DFT results

Crystal	Case	Method	Remark	C-H distance in the transition state (breaking bond) [Å]	Magnitude of the transition state's imaginary frequency (rigid slab) [cm-1]	Net Bader charge on the adsorbate in the transition state [e]	Zero-point correction to the forward barrier [eV]
elementary step cyclo[C(CH₂CH₃)CH₂CH₂CH₂CH]* → cyclo[C(CH₂CH₃)CH₂CH₂CHCH]* + H* on the Co/Si-terminated CoSi₂(110) surface	-	rev-vdW-DF2	-	1.56	759	-0.73	-0.16
reaction Ni(CH2CHCH2)(Cp)* → Ni(CH2CHCH)(Cp)* + H* on Ni/Si-terminated NiSi(010) (axes b < a < c)	-	rev-vdW-DF2	-	1.49	1249	-1.57	-0.17
reaction Ru(chd)(CO)3* → Ru(cyclo[CH2CHCHCHCHCH])(CO)3* + H* on Al-terminated RuAl(100) precovered with 22.3 Ru per nm²	1.61 nm² cell, chd: 1,3-cyclohexadiene	rev-vdW-DF2	the program warned about an electronic state; the layer rearranges into a higher form than its reference, and a lower one may exist; the search may have missed a lower arrangement of the layer; further bonds break past the saddle	1.37	401	-1.93	-0.14
the reaction HCOOH* → COOH* + H* on Ru(10-15) precovered with 1.2 chd per nm²	1.69 nm² cell, chd: 1,3-cyclohexadiene	rev-vdW-DF2	the saddle is mainly another motion than the bond's breaking	1.16	149	-0.49	-0.05